Calculated properties

Within LAK, Ga at the Ge position (Ga_Ge) (site 3 of 9) in ordered Ge0.9Si0.1 in Cm (1-in-27 replacement) is found to have a computed largest spacing between adjacent energy levels near the Fermi level of 0.706 eV and a computed HOMO-LUMO energy gap ΔE_HL of 0.000 eV.

Co at the Fe position (Co_Fe) (next to 8 Fe and 4 Mn) in MnFe2Ni2 in I4mm (10% Co doping) was studied in DFT (PBE), where its a equals 2.479 Å, its unit cell dimension c equals 17.61 Å, its mean dopant-site bond length (CN = 12) equals 2.464 Å and its change in average atomic volume equals 0.028 %.

ordered Sn0.5Ge0.5Bi2Te4 in C2/m was studied in DFT (LDA) (remark: doubtful: it includes the strain energy of another functional's geometry), where its ΔH_f equals -0.19 eV atom⁻¹.

The (0001) facet of C40 tungsten disilicide (film thickness 13.3 Å) was studied in DFT (PBE), where its surface energy per unit area equals 1.90 J m-2.